According to r²SCAN, SrScO(AsO4) (space group C2/c) has a pressure coefficient of the band gap dE_g/dP of 13.9 meV/GPa, a theoretical band-gap deformation potential dE_g/d ln V of -1.32 eV, a theoretical dE_g^dir/d ln V of -1.32 eV and a bulk modulus −V(∂P/∂V) of 95.5 GPa.
At the r2SCAN+U level, Mn3Sn(PO4)4 (space group Pm) shows a pressure coefficient of the band gap dE_g/dP of -41.2 meV/GPa, a theoretical band-gap deformation potential dE_g/d ln V of 1.88 eV, a theoretical dE_g^dir/d ln V of 3.68 eV, a normalized volume derivative of the magnetic moment, (V/M)(dM/dV) of 0.07 and a bulk modulus −V(∂P/∂V) of 45.6 GPa.
According to r²SCAN, potassium pentafluorotellurate (space group Pbcm) has a pressure coefficient of the band gap dE_g/dP of -17.5 meV/GPa, a theoretical band-gap deformation potential dE_g/d ln V of 0.26 eV, a theoretical dE_g^dir/d ln V of -0.15 eV and a bulk modulus −V(∂P/∂V) of 15.0 GPa.
At the r²SCAN level, KVO2(SO4)·H2O (space group P212121) shows a pressure coefficient of the band gap dE_g/dP of 6.9 meV/GPa, a theoretical band-gap deformation potential dE_g/d ln V of -0.22 eV, a theoretical dE_g^dir/d ln V of -0.22 eV and a bulk modulus −V(∂P/∂V) of 31.8 GPa.
At the r²SCAN level, epsilon-silver vanadium oxide shows a pressure coefficient of the band gap dE_g/dP of -42.0 meV/GPa, a theoretical band-gap deformation potential dE_g/d ln V of 3.12 eV, a theoretical dE_g^dir/d ln V of 3.42 eV and a bulk modulus −V(∂P/∂V) of 74.4 GPa.
According to r²SCAN, zincblende gallium phosphide (space group F-43m) has a pressure coefficient of the band gap dE_g/dP of -18.9 meV/GPa, a theoretical band-gap deformation potential dE_g/d ln V of 1.66 eV, a theoretical dE_g^dir/d ln V of -8.85 eV and a bulk modulus −V(∂P/∂V) of 87.8 GPa. As measured, it has a pressure slope of the gap of -11.1 meV/GPa (zincblende, 300 K) and a bulk modulus of 89.3 GPa.
At the r²SCAN level, Ta2Rh2InSb (space group I-42d) shows a pressure coefficient of the band gap dE_g/dP of 1.5 meV/GPa, a theoretical band-gap deformation potential dE_g/d ln V of -0.27 eV, a theoretical dE_g^dir/d ln V of -0.27 eV and a bulk modulus −V(∂P/∂V) of 178 GPa.
At the r²SCAN level, BaMg2Al2N4 (space group Cm) shows a pressure coefficient of the band gap dE_g/dP of 2.6 meV/GPa, a theoretical band-gap deformation potential dE_g/d ln V of -0.35 eV, a theoretical dE_g^dir/d ln V of -0.65 eV and a bulk modulus −V(∂P/∂V) of 136 GPa.
According to r2SCAN+rVV10, C8H23AgN2O5 (space group P-1) has a pressure coefficient of the band gap dE_g/dP of -290 meV/GPa, a theoretical band-gap deformation potential dE_g/d ln V of 4.23 eV, a theoretical dE_g^dir/d ln V of 3.97 eV and a bulk modulus −V(∂P/∂V) of 14.6 GPa.
At the r²SCAN level, phenakite-type lithium molybdate shows a pressure coefficient of the band gap dE_g/dP of -9.5 meV/GPa, a theoretical band-gap deformation potential dE_g/d ln V of 0.45 eV, a theoretical dE_g^dir/d ln V of 0.46 eV and a bulk modulus −V(∂P/∂V) of 47.0 GPa.
According to r²SCAN, rubidium chromate (space group Pnma) has a pressure coefficient of the band gap dE_g/dP of 6.5 meV/GPa, a theoretical band-gap deformation potential dE_g/d ln V of -0.18 eV, a theoretical dE_g^dir/d ln V of -0.18 eV and a bulk modulus −V(∂P/∂V) of 28.0 GPa.
At the r²SCAN level, SrYAuSe2S (space group Cmcm) shows a pressure coefficient of the band gap dE_g/dP of 12.4 meV/GPa, a theoretical band-gap deformation potential dE_g/d ln V of -0.70 eV, a theoretical dE_g^dir/d ln V of -0.70 eV and a bulk modulus −V(∂P/∂V) of 56.5 GPa.